Calculated properties

We ran DFT-HSE06 on rock-salt CaO in Fm$\bar{3}$m, cubic (-0.8% uniaxial strain parallel to [110]) and found that its calculated band-gap energy is 5.3 eV. When unstrained CaO (rocksalt, Fm-3m) is measured, the band gap is 6.9 eV. We ran DFT-r2SCAN on CdHgZn$_2$Se$_4$ in P3m1, trigonal (strained +2.25% in shear between [11$\bar{2}$0] and [1$\bar{1}$00]) and found that its calculated band-gap energy is 0.5 eV. When FeSbO4 in Cmmm is calculated with r2SCAN+rVV10, the calculated band-gap energy is 0.6 eV. When Ta4CoSi in I422 (+1.6% uniaxial strain along [110], other dimensions held) is calculated with HSE03+SOC, the calculated band-gap energy is 0.0 eV.